Calculated properties

InAlO₃ [R3m]
functional: PBE
formation enthalpy: -2.22 eV atom⁻¹